Simulation summary

compound & symmetry & case & theory & remark & result \\
\hline
amorphous indium-gallium oxide (3:1 In:Ga) & - & O atom (of a hydroxyl; neighbours In at 2.12 Å (which has 5 O), In at 2.28 Å (6 O), In at 2.30 Å (6 O); H at 0.987 Å; 0.99 Å from the defect) at interstitial H (charge +1; as a hydroxyl; nearest metals In at 2.4 Å, Ga at 2.7 Å, In at 2.7 Å, In at 2.8 Å and In at 2.9 Å) & LAK with a full core hole on r2SCAN geometries & such values missed their lab check; a learned potential made the glass & change in oxygen K-edge X-ray absorption onset energy from that of the same atom without the defect 2.52 eV; E_centroid(with defect) − E_centroid(without defect) for the same atom's O K-edge absorption 0.92 eV \\
the reaction CH3CNHCH2* → CH3CNHCH* + H* on Ir(111) & - & - & r2SCAN+rVV10//rev-vdW-DF2 & the same calculation in rev-vdW-DF2 missed its lab check & forward barrier E_a,fwd, referenced to the adsorbed reactant 0.44 eV \\
amorphous InGaZnO4 (cooled at 270 K/ps) & - & In atom (with a share of the trapped electrons; neighbours O at 2.16, 2.18, 2.18 and 2.25 Å; nearest metal In at 2.89 Å; 2.48 Å from the defect) at an O vacancy holding one H (charge -1; as H on metal; the missing O was bonded to 1 In and 2 Ga; nearest metals Ga at 1.7 Å, Ga at 1.8 Å, In at 2.5 Å, Ga at 3.4 Å and Zn at 3.4 Å) & LAK ΔSCF on r2SCAN geometries & not checked against measurements; a learned potential made the glass; metals trap two of the electrons, and in HSE06 such forms are almost never as stable as charge +1; includes a lasting rearrangement of the glass; without the cell's charged background, about 0.2 eV higher per unit of positive charge & In 3d binding energy relative to the average for indium in the defect-free film 0.28 eV \\
molybdenum–xenon neutral-atom pair in isolation & - & lowest electronic state found, relative to the separate atoms & scalar-relativistic r2SCAN & not checked against measurements & interaction energy at a separation of 0.35 Å 8658.1 eV; interaction energy at a separation of 0.4 Å 5963.3 eV; interaction energy at a separation of 0.45 Å 4298.1 eV; interaction energy at a separation of 0.5 Å 3200.4 eV; interaction energy at a separation of 0.6 Å 1839.9 eV; interaction energy at a separation of 0.7 Å 1069.4 eV \\
H-covered 2×2 GaN(0001) with adsorbed N adatoms & - & reaction Mg(C5H5)2(g) + H* → MgC5H5* + C5H6(g) (exchange with a surface group; the molecule's C atom bonds to the surface group's H atom, and the rest of the molecule stays on the surface) at a surface N adatom, 1.05 nm² cell & ωB97M-V//r2SCAN+rVV10 & not checked against measurements & reactant adsorption energy (negative if bound) -1.20 eV; ΔE_rxn from the separated reactants to the separated products 0.62 eV; reaction energy ΔE, separated reactants → adsorbed products (before desorption) -0.05 eV; desorption energy of the gas-phase product 0.67 eV \\
clean copper (111) surface & - & reaction Si(nPr)Cl3 → Si(nPr)Cl2* + Cl* (Si(nPr)Cl3 = trichloro(propyl)silane), 0.88 nm² cell & rev-vdW-DF2//r2SCAN+rVV10 & r2SCAN+rVV10 missed its lab check on barriers & surface reaction barrier starting from the adsorbed state 0.90 eV; E_TS relative to the separated reactants 0.33 eV \\
gaseous NiCl2(OMe2)⁻ & - & doublet, in loosely held pieces, anion of: dichloro(dimethyl ether)nickel & ωB97X-D3(BJ) & - & Hirshfeld charge q(Ni) -0.05 e; partial charge per Cl atom (Hirshfeld) -0.43 e; Hirshfeld spin on Ni 0.95; unpaired spin population on each chlorine from Hirshfeld analysis 0.03 \\
bare Ru(0001) & - & reaction [C2H3O2]* + MoCl5 → Cl* + [C2H3O2]MoCl4* at a full inhibitor layer of acetic acid (bound by AcOH → C2H3O2* + ½ H2; 7.6 per nm²), less one molecule per cell,, 1.57 nm² cell, gas at 10 Pa & transition-state theory on optB88-vdW//r2SCAN+rVV10 & not checked against measurements; from a constrained structure, not a true saddle; the adsorbed precursor is ionized, so this holds only at about one per cell; the product can fall back, so it assumes a further step that takes 1 s; the top may be a constrained point on the way into the layer; with estimated vibrations & log₁₀ of the net reaction rate per surface site (s⁻¹) at 250 °C, side reactions ignored 1.5; log₁₀ of the net reaction rate per surface site (s⁻¹) at 400 °C, side reactions ignored 0.2; log₁₀ of the net reaction rate per surface site (s⁻¹) at 550 °C, side reactions ignored -2.4 \\
CH3CH(CH3)O(ads) → CH3C(CH3)O(ads) + H(ads) on TiN(100) with mixed N/Ti termination & - & - & rev-vdW-DF2 & this method missed its lab check & forward barrier E_a,fwd, referenced to the adsorbed reactant 1.33 eV \\
zincblende GeSi & - & Sn_Ge, ordered model, neutral, 1e20 defects/cm³ & HSE06 (partly with r2SCAN force constants) + T-matrix and Boltzmann transport & the same calculation in r2SCAN missed its lab check; the real, disordered material conducts heat much less well & mean phonon scattering rate at 0.5 THz due solely to defect-induced IFC changes 0.00071 ns⁻¹; mean phonon scattering rate at 1 THz due solely to defect-induced IFC changes 0.011 ns⁻¹; mean phonon scattering rate at 1.5 THz due solely to defect-induced IFC changes 0.066 ns⁻¹; mean phonon scattering rate at 2 THz due solely to defect-induced IFC changes 0.36 ns⁻¹; mean phonon scattering rate at 3 THz due solely to defect-induced IFC changes 12 ns⁻¹; mean phonon scattering rate at 4 THz due solely to defect-induced IFC changes 8.8 ns⁻¹ \\
Ta & Im-3m & Sb substituting for Ta at the (112) coherent twin boundary, after sliding sideways from the ideal structure & RPBE on r2SCAN geometries & not checked against measurements; the reference site may not be converged & E_seg at the site nearest the fault plane, negative for binding -0.116 eV \\
polar o-phase (Pca21) ZrO2 (111) layer between two grounded Ni (111) contacts & - & 6 cation planes thick, fcc Ni strained to fit the film, abrupt single-domain model, polarization counted from cubic fluorite & LDA on r2SCAN+rVV10 geometries & not checked against measurements & E_⊥ in the film (normal to the film plane, negative if opposing P) 0.2 MV/cm \\
the reactant complex of the gas-phase reaction Si(OCH3)3(CH2CH2CH3) + cyclo[OSiH2OSiH2] → Si(OCH3)2(CH2CH2CH3)(OSiH2OSiH2OCH3) & - & singlet; second reactant: a molecular model of a siloxane ring of two Si; surface modeled: silica & r2SCAN-D4//ωB97X-D3(BJ) & not checked against measurements & 298 K enthalpy referenced to the isolated reactants -33.5 kJ/mol \\
the gas-phase dissociative ionization e⁻ + FeH(CO)4 → FeH(CO)3 + CO⁺ + 2 e⁻ & - & - & B2GP-PLYP-D3(BJ)//ωB97X-D3(BJ) & not checked against measurements & thermochemical onset at 0 K 16.02 eV \\
H-terminated Si(001)-(2×1) & - & band of the twist of GeH2 bonded to two Si (mixed with the wag of GeH2 bonded to two Si; one mode per cell) at the reacting site before the step H* + H* → H2(g) (with both atoms from the first of two neighbouring top atoms that aren't dimerised (SiH-H and GeH-H); each site atom also has an outer H), 2.4 nm² cell & rev-vdW-DF2 & not checked against measurements & IR intensity per cell with the field normal to the surface 0.0 km/mol \\
α-cristobalite SiO2(101) with 4.9 single silanols per nm² & - & reaction O-AlEt2* + NH2 → O-AlEt(CH2CH2)* + NH3 (hydrogen abstraction by a radical; following O-H* + AlEt3 → O-AlEt2* + C2H6; the grafted Al is bonded to one O and one OH of the surface), 1.63 nm² cell & RPBE//r2SCAN+rVV10 & not checked against measurements; no other adsorption site was searched & E_ads before reaction (negative = bound) -0.32 eV \\
ZrF4 (β polymorph), (100) surface & - & reaction Zr(CH3)4* → Zr vacancy + Zr(CH3)4(g) at a top Zr atom (originally bonded to 6 F), 1.54 nm² cell & ωB97M-V//r2SCAN+rVV10 & not checked against measurements & ΔE_des of the etch product 2.24 eV \\
amorphous oxide with a metal composition of In:Ga:Zn = 2:1:1 & - & In atom (bonded to 7 O; to 6 O without the defect; 3.56 Å from the defect) at an O vacancy holding one H (charge -1; as H on metal; the missing O was bonded to 3 In and 1 Ga; nearest metals In at 1.8 Å, In at 2.4 Å, Ga at 2.6 Å, In at 3.5 Å and In at 3.6 Å) & LAK on r2SCAN geometries & such values missed their lab check, which had only other elements; a learned potential made the glass; it may ionize in a larger cell; metals trap two of the electrons, and in HSE06 such forms are almost never as stable as charge +1; includes a lasting rearrangement of the glass & C_Q (e²qQ/h) of ¹¹⁵In 101 MHz \\
an isolated pair of neutral Sr and Cd atoms & - & lowest electronic state found, relative to the separate atoms & scalar-relativistic ωB97M-V & not checked against measurements & interaction energy at a separation of 1.3 Å 63.63 eV; interaction energy at a separation of 1.4 Å 44.22 eV; interaction energy at a separation of 1.5 Å 31.24 eV; interaction energy at a separation of 1.6 Å 22.46 eV; interaction energy at a separation of 1.8 Å 12.30 eV; interaction energy at a separation of 2 Å 7.149 eV \\
hydroxylated α-Al2O3(0001) slab carrying 15.3 bridging OH groups per square nanometer of surface & - & O atom (bonded to C and Al; accepting 2 H bonds from O) of intact adsorbed AlMe2(OiPr), coverage 0.73 per nm² & r2SCAN+rVV10 & - & interatomic distance between bonded O and C atoms 1.42 Å; interatomic distance between bonded O and Al atoms 1.78 Å; shortest d(H···A) of the accepted O–H···A hydrogen bonds 1.65 Å; Δz above the uppermost heavy atom of the adsorbate-free surface 2.2 Å \\
wurtzite GaN in which Ca replaces 6.25% of the cations and 2.08% of the N sites are left vacant for charge compensation & - & stress-free, one quasi-random Ga45Ca3N47 cell & DFT (LDA) & not checked against measurements & ε_11^S (static, ⊥ c) 10.41; static dielectric constant parallel to c at constant strain, ε_∥^S 11.69 \\
monoclinic HfO2 & P21/c & H_i–F_i pair, charge +1, spin 1/2, about C1 symmetry, nucleus: Hf with 7 O at 2.07 to 2.20 Å, 2.17 Å from the atom with the most spin & DFT-HSE06 & the isotropic part lacks core polarization & A_iso(¹⁷⁷Hf) -18.6 MHz; dipolar ¹⁷⁷Hf hyperfine coupling constant T (A∥ = a_iso + 2T) -0.77 MHz \\
Al(CH3)F* → AlF* + CH3* on Mo(111) & - & - & harmonic transition-state theory on rev-vdW-DF2 & this method missed its lab check on barriers & log10 of the forward rate coefficient in s⁻¹ at 200 °C 8.7; log10 of the forward rate coefficient in s⁻¹ at 300 °C 9.6; log10 of the forward rate coefficient in s⁻¹ at 400 °C 10.3; base-10 logarithm of the per-site reverse rate constant in s⁻¹ at 300 °C and unit coverages 9.4 \\
monoclinic ZrO2 & - & H_i–N_O pair, in its lowest form at each charge & DD-r2SCAN & the pair may not be bound; its two charges lie on unlike sites or axes; not checked against measurements & trap level E_t − E_v (0/-2) 4.92 eV; ∂(ε(0/-2) − E_VBM)/∂P 23 meV/GPa; linear pressure coefficient of E_CBM − ε(0/-2) -21 meV/GPa \\